HSE06 gives ordered In₀.₆Al₀.₄As₀.₂Sb₀.₈ (#5) a unit cell dimension a of 14.01 Å, a unit-cell parameter b of 6.297 Å, a length of lattice vector c of 9.937 Å, a crystallographic density D_x of 5.125 g/cm^3, a nearest-neighbor distance averaged over all atoms of 2.632 Å and an interaxial angle β in the conventional cell of 134.8 °.

r2SCAN predicts that gold at the molybdenum position (AuMo) (11-fold site) in Al₈Mo₃ (#12) (substituted fraction x = 1/9) has a unit cell dimension a of 9.096 Å, a unit-cell parameter b of 3.676 Å, a length of lattice vector c of 10.08 Å, a mean dopant-site bond length (CN = 11) of 2.796 Å and a relative change in volume per atom of 0.621 %.

r2SCAN predicts that Ba substituting for Sr in tetragonal SrTiO3 (I4/mcm) (1 in 8) has a unit cell dimension a of 5.549 Å, a length of lattice vector c of 7.849 Å, a mean dopant-site bond length (CN = 12) of 2.809 Å and a relative change in volume per atom of 0.899 %.

As measured, CsMo3S3 (P63/m) has a = 9.27, c = 4.419 Å (Tl2Mo6Se6 type, powder, X-ray diffraction). r2SCAN gives CsMo₃S₃ (#176) a unit cell dimension a of 9.417 Å, a length of lattice vector c of 4.428 Å, a crystallographic density D_x of 5.047 g/cm^3, a nearest-neighbor distance averaged over all atoms of 2.651 Å and a separation of the closest pair of atoms of 2.488 Å.